Task: estimate the binary-encounter-Bethe (BEB) theory on G0W0 levels//ωB97X-D3(BJ) result for gaseous CFClBr2 (name: dibromochlorofluoromethane) (remark: not checked against measurements).
Answer: electron-impact total ionization cross section (TICS) at 12 eV 0.308 Å², electron-impact total ionization cross section (TICS) at 15 eV 2.16 Å², electron-impact total ionization cross section (TICS) at 20 eV 5.32 Å², electron-impact total ionization cross section (TICS) at 30 eV 9.69 Å², electron-impact total ionization cross section (TICS) at 50 eV 13.2 Å² and electron-impact total ionization cross section (TICS) at 70 eV 13.9 Å²

Task: estimate the HSE06-D3(BJ)//r2SCAN+rVV10 result for the ligand transfer F* + SiBr4 → Br* + SiFBr3, which hands Br to a top Ga atom (originally bonded to 3 F and 2 O) on surface-fluorinated β-Ga₂O₃(010), 11.6 F nm⁻² (1.37 nm² cell) (remark: not checked against measurements; the surface is metastable, as it has a lower form).
Answer: energy of the most strongly bound state found relative to the separated reactants -2.00 eV and ΔE from the most strongly bound state found to the isolated products 0.80 eV

Task: estimate the optB88-vdW//rev-vdW-DF2 result for TiI₄ on Al-terminated Al₃Ti(110) with a preadsorbed CH₃ density of 7.1 × 10¹⁴ cm⁻² (1.4 nm² cell) (remark: the same calculation in rev-vdW-DF2 missed its lab check on clean surfaces; the layer has a lower arrangement that the search missed; the search may have missed a lower arrangement of the layer; the layer is metastable; it binds differently on the clean surface).
Answer: weakening of adsorption relative to the clean surface (positive if weaker) 1.79 eV

Task: estimate the DFT-PBEsol result for the tetragonal (P42/nmc) phase of Hf₀.₅Zr₀.₅O₂ doped with La on 12.5% of cation sites, with 3.12% of the O sites vacant for charge compensation (clamped to the polar phase's (001) plane at 0% biaxial strain, in its own lowest orientation, one quasi-random Hf14Zr14La4O62 cell) (remark: the same calculation in r2SCAN+rVV10 missed its lab check; the tetragonal cell is distorted, and is tetragonal only on average).
Answer: energy relative to the polar orthorhombic Pca2_1 film -16.0 meV per formula unit

Q: What does r2SCAN+rVV10 give for free-standing GeO₂ in the rutile structure (P42/mnm, (101) slab, thickness = 6 cation layers) (2×1 cell, with 6 H2O taken up on each face per 46 Å² cell) (remark: not checked against measurements)?
A: The layer-averaged cation Bader charge (cation layer 1 from the surface, mean of top and bottom) is 2.59 e, the layer-averaged cation Bader charge (cation layer 2 from the surface, mean of top and bottom) is 2.59 e and the layer-averaged cation Bader charge (cation layer 3 from the surface, mean of top and bottom) is 2.59 e.

Task: estimate the DFT-r2SCAN result for an O atom (bonded to 3 In and 1 Zn at 2.00 to 2.32 Å) in a-In-Zn-O (cation ratio In:Zn = 2:1) (defect-free, quenched sample 7) (remark: such values missed their lab check; a learned potential made the glass).
Answer: ¹⁷O C_Q -3.02 MHz and η (EFG) 0.82

Q: What does r2SCAN molecular dynamics give for the recoil ejection of W from the surface of W(100) without adsorbates (kick 25° from the outward normal at a random open azimuth to the W atom, which has 9 W-W bonds to the surface and is outermost, 0.80 nm² cell at 0 K, one trajectory after a recoil of 13.4 eV)?
A: The normal component of the W kinetic energy after 17.44 fs is 9.68 eV, the normal component of the W kinetic energy after 32.99 fs is 8.06 eV, the normal component of the W kinetic energy after 49.53 fs is 6.63 eV, the normal component of the W kinetic energy after 70 fs is 5.11 eV, the normal component of the W kinetic energy after 94.9 fs is 3.69 eV and the normal component of the W kinetic energy after 121.36 fs is 2.64 eV.

Task: estimate the r2SCAN with half a core hole result for an O atom (neighbours Ga at 1.83 Å (which has 4 O), Zn at 2.00 Å (5 O), In at 2.38 Å (6 O), In at 2.38 Å (5 O); 2.33 Å from the defect) at an O vacancy (charge +2; the missing O was bonded to 1 In, 1 Ga and 2 Zn; nearest metals Ga at 2.3 Å, Zn at 2.3 Å, Zn at 2.5 Å, In at 2.6 Å and Zn at 3.1 Å) in a-In–Ga–Zn–O with cation ratio In:Ga:Zn = 3:2:1 (remark: such values missed their lab check; a learned potential made the glass).
Answer: O K-edge absorption onset shift relative to the same atom without the defect 0.15 eV and ΔE_centroid (O K-edge XAS, relative to the same atom without the defect) -0.31 eV

Q: What does TASK on r2SCAN geometries give for AlAs (F-43m) with Ge on 3.12% of the Al sites (6.8×10²⁰ cm⁻³) (periodic array of neutral dopants, at the undoped r2SCAN lattice, no spin-orbit coupling) (remark: not checked against measurements)?
A: The supercell magnetic moment per dopant atom is 0.97 μB, the spin magnetic moment at the Ge site is 0.21 μB and the magnetic moment on the ligands of Ge is 0.26 μB.

Task: estimate the DD-PBE0 on r2SCAN geometries result for Bi dissolved interstitially in amorphous silicon nitride SiN:H with 20% H (Fermi level at mid-gap) (remark: not checked against measurements; the glass is a bond-switching model; no lower charge was tried).
Answer: most stable charge state 0.00 e

Q: What does PBEsol on r2SCAN geometries give for Os on Ti's site in Ti2CN (I41/amd) (an ordered alloy) (remark: not checked against measurements)?
A: The defect formation energy of dissolved Os, chemical potentials fixed by bulk Os and bulk Ti is 4.53 eV.

Q: What does rev-vdW-DF2 give for SiH₂Cl₂* → SiHCl₂* + H* over Si-terminated tetragonal WSi₂(112) in the presence of 4.0 N(CH₃)₂ per nm² (1.24 nm² cell) (remark: not checked against measurements)?
A: The energy of reaction with all species adsorbed separately is -0.58 eV.

Task: estimate the RPBE//r2SCAN+rVV10 result for the reaction F* + H* → HF(g) (recombinative desorption) at facing atoms of two dimer rows (Si-F and Si-H) on (001)-oriented Si with an otherwise H-saturated 2×1 surface reconstruction (2.36 nm² cell) (remark: not checked against measurements).
Answer: reaction energy to the separated products 3.00 eV, ΔE_rxn to the adsorbed products, prior to product desorption 3.00 eV and gaseous product desorption energy 0.00 eV

Task: estimate the optB88-vdW//rev-vdW-DF2 result for MoOCl₃* dissociation to MoCl₃* + O* on Zn/Mo(110) with 14.3 Zn atoms/nm² (1.12 nm² cell) (remark: the same calculation in rev-vdW-DF2 missed its lab check on clean surfaces' barriers).
Answer: E_TS − E_IS, with the adsorbed reactant as initial state 1.66 eV, transition-state energy relative to the gas-phase reactant -0.24 eV and E_TS(covered) − E_TS(clean), both relative to the gas phase 4.51 eV

Task: estimate the HSE06 on r2SCAN geometries result for an O atom (bonded to 4 Zn; 2.65 Å from the defect) at an O vacancy (charge +2; the missing O was bonded to 5 Zn; nearest metals Zn at 2.3 Å, Zn at 2.3 Å, Zn at 2.4 Å, Zn at 2.6 Å and Zn at 2.7 Å) in amorphous Ga-Zn oxide (Ga:Zn = 1:5) (remark: such values missed their lab check; a learned potential made the glass; includes a lasting rearrangement of the glass).
Answer: ¹⁷O C_Q -3.14 MHz

Q: What does r2SCAN ΔSCF on HSE06 geometries give for an N atom (bonded to 1 H at 1.03 Å and 3 Si at 1.83 to 1.90 Å; bonded to the added H; 0.8 Å into the 4H-SiC from the interface) at interstitial H (charge +1; at the interface) in a stack of SiO₂ (nitrided) on SiC (4H polytype, (11-20) plane) (remark: atoms' shifts narrowly missed their lab check; one small model of the interface)?
A: The N 1s core-electron binding energy (CEBE) from the 4H-SiC VBM, with one-line calibration to experiment is 399.30 eV.